Compound & Case & Functional & Remark & Result \\
\hline
wurtzite AlN with Y on 33.3% of the cation sites & (0001) film at -3% biaxial strain, one quasi-random Al32Y16N48 cell, uniform polarization reversal through the layered hexagonal structure & HSE06 on r2SCAN+rVV10 geometries & not checked against measurements & polarization reversal barrier 463.8 meV per formula unit \\
cation-codoped polar orthorhombic HfO$_{2}$ containing La (6.25% of cation sites) and Nb (6.25% of cation sites) & (001) film, biaxial strain ε = 0%, one Hf$_{28}$La$_{2}$Nb$_{2}$O$_{64}$ quasirandom cell, lowest-lying unconstrained +P to −P path found, 32 f.u. & HSE06 on r2SCAN+rVV10 geometries & not checked against measurements & polarization reversal barrier 44.4 meV per formula unit \\
wurtzite-type AlN containing Zr at 6.25% of cation sites and charge-balancing cation vacancies at 2.08% of cation sites & (0001) film, biaxial strain ε = -3%, one Al$_{44}$Zr$_{3}$N$_{48}$ quasirandom cell, lowest-lying unconstrained +P to −P path found, 48 f.u. & DFT-r2SCAN & not checked against measurements & polarization reversal barrier 67.2 meV per formula unit \\
wurtzite GaN co-doped with Li (12.5% of cation sites) and Zr (25% of cation sites) & σ = 0, Ga$_{30}$Zr$_{12}$Li$_{6}$N$_{48}$ SQS (one configuration), homogeneous P reversal, wurtzite → h-BN-like → inverted wurtzite & r2SCAN+rVV10 & not checked against measurements & polarization reversal barrier 146.9 meV per formula unit; energy of the polarization-reversed state with respect to the starting state, for a fixed dopant arrangement -2.2 meV per formula unit; P$_{s}$ = ΔP/2 along the c axis 108.0 μC cm⁻² \\
Er-doped polar orthorhombic Hf$_{0.5}$Zr$_{0.5}$O$_{2}$ (Pca2₁) with Er on 6.25% of cation sites and charge-compensating vacancies on 1.56% of O sites & (111)-oriented film at -2% epitaxial strain, biaxial, one Hf$_{15}$Zr$_{15}$Er$_{2}$O$_{63}$ special quasirandom structure, uniform switching through the Pbcm phase, oxygen ions passing through the cation planes & DFT (LDA) & not checked against measurements & polarization reversal barrier 134.0 meV per formula unit; energy of the polarization-reversed state with respect to the starting state, for a fixed dopant arrangement 9.1 meV per formula unit; P$_{s}$ = ΔP/2 along the c axis 65.5 μC cm⁻² \\
wurtzite ZnO with Be on 8.33% of the cation sites & (0001) film at +3% biaxial strain, one quasi-random Zn44Be4O48 cell, uniform polarization reversal through the layered hexagonal structure & DFT-r2SCAN & not checked against measurements & polarization reversal barrier 129.6 meV per formula unit; energy of the polarization-reversed state with respect to the starting state, for a fixed dopant arrangement 0.1 meV per formula unit; P$_{s}$ = ΔP/2 along the c axis 75.1 μC cm⁻² \\
wurtzite AlN:C,O (4.17% C and 4.17% O on an anion-site basis) & Al$_{48}$C$_{2}$N$_{44}$O$_{2}$ cell relaxed to zero stress, spatially uniform P reversal passing through the layered hexagonal configuration & r2SCAN+rVV10 & not checked against measurements & polarization reversal barrier 206.5 meV per formula unit; energy of the polarization-reversed state with respect to the starting state, for a fixed dopant arrangement 0.0 meV per formula unit; P$_{s}$ = ΔP/2 along the c axis 133.8 μC cm⁻² \\
polar o-Hf$_{0.75}$Zr$_{0.25}$O$_{2}$ with 6.25% of the cations replaced by Si & unstressed, a single quasi-random Hf$_{23}$Zr$_{7}$Si$_{2}$O$_{64}$ supercell, uniform P reversal in which polar and spacer layers trade places & DFT-PBEsol & not checked against measurements & polarization reversal barrier 40.7 meV per formula unit; energy of the polarization-reversed state with respect to the starting state, for a fixed dopant arrangement -1.0 meV per formula unit; P$_{s}$ = ΔP/2 along the c axis 42.0 μC cm⁻² \\
wurtzite GaN co-doped with Be (12.5% of cation sites) and Ti (12.5% of cation sites) & fully relaxed, one Ga$_{36}$Be$_{6}$Ti$_{6}$N$_{48}$ SQS, lowest unconstrained polarization switching pathway found for 48 f.u. & r2SCAN+rVV10 & not checked against measurements & polarization reversal barrier 92.0 meV per formula unit \\
wurtzite AlN with Ca on 8.33% of the cation sites and Ti on 8.33% of the cation sites & (0001) film at -2% biaxial strain, one quasi-random Al40Ca4Ti4N48 cell, lowest unconstrained path found for polarization reversal in 48 formula units & HSE06 on r2SCAN+rVV10 geometries & not checked against measurements & polarization reversal barrier 84.1 meV per formula unit \\
wurtzite AlN co-doped with Be (12.5% of cation sites) and Sn (12.5% of cation sites) & σ = 0, Al$_{36}$Be$_{6}$Sn$_{6}$N$_{48}$ SQS (one configuration), homogeneous P reversal, wurtzite → h-BN-like → inverted wurtzite & DFT-r2SCAN & not checked against measurements & polarization reversal barrier 282.4 meV per formula unit; energy of the polarization-reversed state with respect to the starting state, for a fixed dopant arrangement -2.5 meV per formula unit; P$_{s}$ = ΔP/2 along the c axis 132.9 μC cm⁻² \\
wurtzite AlN co-doped with Sr (12.5% of cation sites) and Ti (12.5% of cation sites) & σ = 0, Al$_{36}$Sr$_{6}$Ti$_{6}$N$_{48}$ SQS (one configuration), homogeneous P reversal, wurtzite → h-BN-like → inverted wurtzite & HSE06 on r2SCAN+rVV10 geometries & not checked against measurements & polarization reversal barrier 212.4 meV per formula unit \\
wurtzite AlN co-doped with Zn (8.33% of cation sites) and Zr (8.33% of cation sites) & (0001) film with ε$_{xx}$ = ε$_{yy}$ = -3% in the film plane, one Al$_{40}$Zn$_{4}$Zr$_{4}$N$_{48}$ SQS supercell, all dipoles reversed together via the layered hexagonal structure & DFT-r2SCAN & not checked against measurements & polarization reversal barrier 581.4 meV per formula unit; energy of the polarization-reversed state with respect to the starting state, for a fixed dopant arrangement 5.3 meV per formula unit; P$_{s}$ = ΔP/2 along the c axis 141.0 μC cm⁻² \\
wurtzite ZnO co-doped with Li (8.33% of cation sites) and Al (8.33% of cation sites) & σ = 0, Zn$_{40}$Li$_{4}$Al$_{4}$O$_{48}$ SQS (one configuration), homogeneous P reversal, wurtzite → h-BN-like → inverted wurtzite & HSE06 on r2SCAN+rVV10 geometries & not checked against measurements & polarization reversal barrier 86.9 meV per formula unit \\
wurtzite AlN co-doped with B (16.7% of cation sites) and Lu (16.7% of cation sites) & fully relaxed, one Al$_{32}$B$_{8}$Lu$_{8}$N$_{48}$ SQS, lowest unconstrained polarization switching pathway found for 48 f.u. & HSE06 on r2SCAN+rVV10 geometries & not checked against measurements & polarization reversal barrier 27.0 meV per formula unit \\
polar o-Hf$_{0.25}$Zr$_{0.75}$O$_{2}$ with 3.12% of the cations replaced by Ge & fully relaxed, one Zr$_{24}$Hf$_{7}$GeO$_{64}$ SQS, lowest unconstrained polarization switching pathway found for 32 f.u. & HSE06 on r2SCAN+rVV10 geometries & not checked against measurements & polarization reversal barrier 21.8 meV per formula unit \\